Simulation summary

h-BN [P63/mmc], B on N's site next to Be on B's site, at the measured lattice, charge +3, atom: B with 3 N at 1.50 to 1.54 Å and 1 Be at 2.00 Å, part of the defect by HSE06 ΔSCF on r²SCAN geometries (remark: such values missed their lab check, which had only other elements) → ΔEB(B 1s) relative to the perfect crystal 4.92 eV